| crystal | case | theory | remark | result |
|---|---|---|---|---|
| a-Si3N4 with 4.3 NH2/nm² and 4.3 NH/nm² | reaction [C5H7O2]* + Mo(cht)(CO)3 → [C5H7O2]Mo(cht)(CO)2* + CO (Mo(cht)(CO)3 = tricarbonyl(cycloheptatriene)molybdenum) at a full inhibitor layer of acetylacetone (enol) (bound by Hacac + NH2* → C5H7O2* + NH3; 3.4 per nm²), less one molecule per cell,, 1.16 nm² slab cell, gas phase at 10 Pa | transition-state theory on optB88-vdW//r2SCAN+rVV10 | not checked against measurements; its edge-sharing tetrahedra may be unusually reactive; one patch of a glass that a learned potential made; the slab has a lower form; with estimated vibrations | log10[k_des(product) (s⁻¹)] at 250 °C 13.0 |
| amorphous SiO2 with 4.1×10¹⁴ OH/cm² | reaction O-H* + MoOCl4 → O-MoOCl3* + HCl at a full inhibitor layer of trimethoxy(propyl)silane (bound by Si(nPr)(OMe)3 + H* → SiC5H13O2* + CH4O; 2.8 per nm²), less one molecule per cell,, 1.45 nm² slab cell, gas phase at 10 Pa | transition-state theory on r2SCAN+rVV10 | not checked against measurements; one patch of a glass that a learned potential made; the slab has a lower form; with estimated vibrations | log10[k_des(product) (s⁻¹)] at 400 °C 10.8; log10 of the reaction probability at 400 °C -3.2 |
| amorphous Al2O3 with 7.2 OH per nm² | reaction [C4H9O3P]H* + Ru(EtCp)2 → [C4H9O3P]Ru(EtCp)* + EtCpH (Ru(EtCp)2 = bis(ethylcyclopentadienyl)ruthenium) at a full inhibitor layer of butylphosphonic acid (bound by BuPO3H2 + OH* → PC4H10O3* + H2O; 5.4 per nm²), less one molecule per cell,, 1.11 nm² cell, gas at 10 Pa | transition-state theory on r2SCAN+rVV10 | not checked against measurements; one patch of a glass that a learned potential made; the reference layer relaxed to a lower form; the slab has a lower form; with estimated vibrations | log10[k_des(product) (s⁻¹)] at 250 °C 10.8; log10 of the reaction probability at 250 °C -21.3 |
| amorphous HfO2 with 6.7 OH per nm² | reaction C4H4N* + H* → pyrrole at a full inhibitor layer of pyrrole (bound by pyrrole + OH* → C4H4N* + H2O; 3.3 per nm²), 1.19 nm² cell | transition-state theory on r2SCAN+rVV10 | this method missed its lab check on layers' densities and losses; one patch of a glass that a learned potential made | log10[k_des(product) (s⁻¹)] at 250 °C 10.3 |
| bare Cu(111) | reaction C2H5O* → C2H4O + H* at a full inhibitor layer of ethanol (bound by EtOH → C2H5O* + ½ H2; 4.7 per nm²), 1.48 nm² cell | transition-state theory on r2SCAN+rVV10 | this method missed its lab check on layers' densities and losses | log10[k_des(product) (s⁻¹)] at 250 °C 12.5 |
| a-Si2N2O with NH2, OH and NH surface densities of 1.7, 3.4 and 3.4 nm⁻² | reaction O-H* + GeH4 → O-GeH3* + H2, 1.18 nm² slab cell, gas phase at 10 Pa | transition-state theory on optB88-vdW//r2SCAN+rVV10 | not checked against measurements; its edge-sharing tetrahedra may be unusually reactive; one patch of a glass that a learned potential made; the slab has a lower form | log10[k_des(product) (s⁻¹)] at 250 °C 12.0 |
| amorphous Ta2O5 with 4.7 OH per nm² | reaction C2H5O* → C2H4 + O* + H* at a full inhibitor layer of ethanol (bound by EtOH + OH* → C2H5O* + H2O; 4.7 per nm²), 1.27 nm² cell | transition-state theory on r2SCAN+rVV10 | this method missed its lab check on layers' densities and losses; one patch of a glass that a learned potential made; the slab has a lower form | log10[k_des(product) (s⁻¹)] at 250 °C 12.3 |
| bare W(110) | reaction [C6H4N3]H* + Hf(NMe2)4 → [C6H4N3]Hf(NMe2)3* + HNMe2 (Hf(NMe2)4 = tetrakis(dimethylamido)hafnium) at a full inhibitor layer of benzotriazole (bound by benzotriazole → C6H5N3*; 2.0 per nm²), 1.48 nm² cell, gas at 10 Pa | transition-state theory on r2SCAN+rVV10 | not checked against measurements; with estimated vibrations | log10[k_des(product) (s⁻¹)] at 250 °C 11.1; log10 of the reaction probability at 250 °C -1.9 |
| pristine Ru(0001) | reaction [C6H5N]H* + Hf(OtBu)4 → [C6H5N]Hf(OtBu)3* + tBuOH (Hf(OtBu)4 = tetrakis(tert-butoxo)hafnium) at a full inhibitor layer of aniline (bound by aniline → C6H6N* + ½ H2; 1.9 per nm²), 1.57 nm² slab cell, gas phase at 10 Pa | transition-state theory on r2SCAN+rVV10 | not checked against measurements; with estimated vibrations | log10[k_des(product) (s⁻¹)] at 250 °C 5.8; log10 of the reaction probability at 250 °C -4.2 |